Calculated properties

SnCd2Se2Te (space group P3m1), at 1.5 GPa
functional: GGA-PBEsol
computed bandgap energy: 0.00 eV